Computed values

AuBiNb2O6 [Pmm2]
functional: DFT (PBEsol)
formation energy: -1.90 eV atom⁻¹

Hg3Zn3S5Te [P3m1]
functional: DFT (PBE)
formation energy: -0.38 eV atom⁻¹

trigonal B2InN3 [P3m1, #156]
functional: DFT (LDA)
remark: doubtful: it includes the strain energy of another functional's geometry
formation energy: -0.27 eV atom⁻¹

hexagonal S2Se2TaTi [P-6m2, #187]
functional: PBE+D3(BJ)
formation energy: -1.08 eV atom⁻¹

orthorhombic PtRuTaTi [Pmmm, #47]
functional: DFT (r2SCAN)
remark: doubtful: it includes the strain energy of another functional's geometry
formation energy: -0.61 eV atom⁻¹

trigonal Cd2SeTe [P3m1, #156]
functional: DFT (LDA)
formation energy: -0.43 eV atom⁻¹

cubic O6Pb2ScTa [Fm-3m, #225]
functional: DFT (r2SCAN)
formation energy: -2.58 eV atom⁻¹

K2ZnZrO4 [F-43m]
functional: DFT (PBE)
formation energy: -2.01 eV atom⁻¹